Computed values

Formula, Case, Method, Remark, Result
unsupported 8-cation-layer Hf₀.₅Zr₀.₅O₂ (111) slab cleaved from the monoclinic P21/c phase, "Hf and Zr alternating from plane to plane, clean and uncapped", LDA on r2SCAN+rVV10 geometries, not checked against measurements, E_surf (mean of both faces) 1.6 J m⁻²; E_rel (reference: bulk monoclinic P21/c) 302.3 meV per cation; absolute difference in E_vac between the top and bottom surfaces 0.02 eV
unsupported 5-cation-layer HfO₂ (1̄11) slab cleaved from the monoclinic P21/c phase, each surface carrying 1 added NH₃ per 44 Å², PBEsol on r2SCAN+rVV10 geometries, not checked against measurements, "E_surf (mean of both faces, relative to the crystal and free NH3 at 0 K) 0.7 J m⁻²; total energy referenced to the bulk monoclinic (P21/c) crystal and isolated NH₃ molecules at T = 0 K 198.0 meV per cation; adsorption energy per NH₃ relative to the bare film (negative if favorable) -1.224 eV"
polar o-phase (Pca21) ZrO₂ (101) film with 8 layers of metal ions and vacuum on both sides, "polar direction c, strained -3% along both in-plane directions, compensating ions added per 35 Å² cell: 1 OH⁻ on the positive side, 1 H⁺ on the negative side", r2SCAN on r2SCAN+rVV10 geometries, not checked against measurements, "E_surf (mean of both faces, relative to the equally strained crystal and free H2O at 0 K) 1.1 J m⁻²; energy relative to the bulk monoclinic (P21/c) phase without strain and free H2O at 0 K 432.7 meV per cation; relative energy of the identically strained bulk counterpart (unstrained monoclinic P21/c bulk taken as zero) 137.6 meV per cation"